Pm-3m LaPd3(110) on I4/mmm La2O2Te(103)
functional: r²SCAN+rVV10
remark: this method failed a lab check: work of separation
ideal work of separation: 1.63 J/m^2

Pmc21 AlInN2(110) [wurtzite (10-10)] on I4/mmm Bi2O2Se(112)
functional: r²SCAN+rVV10
ideal work of separation: 1.81 J/m^2
shortest interatomic distance across the interface: 1.85 angstrom
interfacial dipole: 0.371 eV

Fm-3m NbN(100) on P-3m1 HfSe2(0001)
functional: r²SCAN+rVV10
remark: this method failed a lab check: work of separation
ideal work of separation: 1.17 J/m^2

ZrO<sub>2</sub>(001) (P4<sub>2</sub>/nmc) covered by CaO<sub>2</sub>(001) (I4/mmm)
functional: r²SCAN+rVV10
ideal work of separation: 0.641 J/m^2
shortest interatomic distance across the interface: 2.18 angstrom
interfacial dipole: -1.21 eV

Fm-3m Ir(111) on P-3m1 BaMg2Sb2(10-11), fit 2
functional: r²SCAN+rVV10
remark: this method failed a lab check: work of separation
ideal work of separation: 1.83 J/m^2

Pnma TiSi(210) on Pmc21 ScAlN2(010) [wurtzite (10-10)]
functional: r²SCAN+rVV10
remark: this method failed a lab check: work of separation
ideal work of separation: 2.16 J/m^2

F-43m BN(110) on Fm-3m LiF(100)
functional: r²SCAN+rVV10
ideal work of separation: 0.418 J/m^2
shortest interatomic distance across the interface: 1.50 angstrom
interfacial dipole: 1.38 eV

ZrO<sub>2</sub>(100) (P4<sub>2</sub>/nmc) covered by Si(100) (Fd-3m)
functional: r²SCAN+rVV10
ideal work of separation: 1.62 J/m^2
shortest interatomic distance across the interface: 1.70 angstrom
interfacial dipole: 2.44 eV

CsAu(100) (Pm-3m) covered by Si(100) (Fd-3m)
functional: r²SCAN+rVV10
ideal work of separation: 1.56 J/m^2
shortest interatomic distance across the interface: 2.41 angstrom
interfacial dipole: 0.537 eV

RuAs<sub>2</sub>(001) (Pnnm) covered by MoS<sub>2</sub>(0001) (R3m)
functional: r²SCAN+rVV10
ideal work of separation: 0.742 J/m^2
shortest interatomic distance across the interface: 2.38 angstrom
interfacial dipole: 0.250 eV

CaIn<sub>2</sub>P<sub>2</sub>(0001) (P6<sub>3</sub>/mmc) covered by Ti<sub>2</sub>InN(0001) (P6<sub>3</sub>/mmc)
functional: r²SCAN+rVV10
remark: this method failed a lab check: work of separation
ideal work of separation: 2.71 J/m^2

LaOBr(001) (P4/nmm) covered by MoTe<sub>2</sub>(0001) (P6<sub>3</sub>/mmc)
functional: r²SCAN+rVV10
ideal work of separation: 0.243 J/m^2
shortest interatomic distance across the interface: 3.86 angstrom
interfacial dipole: 0.146 eV